Simulation summary

Si (elemental silicon), ($\mathrm{Ni_{i}}$–$\mathrm{Zn_{Si}}$) defect complex, charge 0, spin 1, about C3v symmetry, nucleus: Si with 4 Si at 2.34 to 2.37 Å and 1 Ni at 2.59 Å, 2.59 Å from the atom with the most spin, mean of 3 alike by PBEsol on HSE06 geometries (remark: the ground state is unsure; the isotropic part lacks core polarization) => isotropic ²⁹Si hyperfine parameter A$_{iso}$ 2.26 MHz, A$_{dip}$(²⁹Si) (A∥ = A$_{iso}$ + 2A_dip) 0.51 MHz
alpha-quartz SiO2 [P3221], Tc on Si's site, charge 0, spin 1/2, about C2 symmetry, nucleus: Si with 4 O at 1.60 to 1.62 Å, 3.16 Å from the atom with the most spin, mean of 2 alike by r2SCAN on HSE06 geometries (remark: the ground state is unsure; the isotropic part lacks core polarization) => isotropic ²⁹Si hyperfine parameter A$_{iso}$ -1.30 MHz, A$_{dip}$(²⁹Si) (A∥ = A$_{iso}$ + 2A_dip) -0.75 MHz